Simulation summary

crystal	symmetry	functional	remark	mixing enthalpy with respect to Pm$\bar{3}$m BaSnO$_{3}$ and Pm$\bar{3}$m SrSnO$_{3}$ [meV atom⁻¹]
Ba$_{2}$O$_{9}$Sn$_{3}$Sr	P$\bar{3}$m1	LAK	doubtful: it includes the strain energy of another functional's geometry	2.254